| formula | symmetry | method | remark | net spin moment [μ_B/atom] |
|---|---|---|---|---|
| Ni$_{2}$InAlO$_{5}$ | P2$_{1}$ | hybrid DFT (HSE06) | the magnetic order is undecided | 0.06 |
| Nb$_{2}$Mn | P4$_{2}$/mnm | DFT (r2SCAN) | - | 0.17 |
| Sc2Mn3Ru | P63/mmc | DFT (r2SCAN) | the magnetic order is undecided | 0.00 |
| CuNiFeS$_{4}$ | C2/m | r2SCAN+rVV10 | - | 0.01 |